PBEsol on HSE06 geometries predicts that a silicon substitutional on zirconium paired with an interstitial hydrogen atom (Si_Zr–Hᵢ) in monoclinic zirconium(IV) oxide (No. 14) (charge 0, spin 1/2, about C1 symmetry, nucleus: H with 1 O at 1.00 Å, part of the defect, 1.93 Å from the atom with the most spin) (remark: this charge is never the stable one) has an isotropic ¹H hyperfine coupling a of 16.2 MHz, an axial ¹H hyperfine coupling b (A∥ = a + 2b) of 32.0 MHz and a net spin on the atom (in its Voronoi cell) of 0.214 electrons. PBEsol on HSE06 geometries gives a calcium substitutional on yttrium paired with an interstitial hydrogen atom (Ca_Y–Hᵢ) in cubic yttrium sesquioxide (No. 206) (charge -1, spin 1/2, on the Y site with 6 O at a mean 2.28 Å, about C1 symmetry, nucleus: H with 1 O at 2.09 Å and 4 Y at 2.32 to 2.58 Å, part of the defect and with the most spin) (remark: this charge is never the stable one) an isotropic ¹H hyperfine coupling a of 867 MHz, an axial ¹H hyperfine coupling b (A∥ = a + 2b) of -1.21 MHz and a net spin on the atom (in its Voronoi cell) of 0.501 electrons. DD-PBE0 on HSE06 geometries predicts that a carbon substitutional on boron paired with an interstitial hydrogen atom (C_B–Hᵢ) in h-boron nitride (at the measured lattice, charge +1, spin 1/2, about C3v symmetry, nucleus: H with 1 C at 1.20 Å, part of the defect and with the most spin) (remark: this charge is never the stable one) has an isotropic ¹H hyperfine coupling a of 480 MHz, an axial ¹H hyperfine coupling b (A∥ = a + 2b) of 16.6 MHz and a net spin on the atom (in its Voronoi cell) of 0.176 electrons.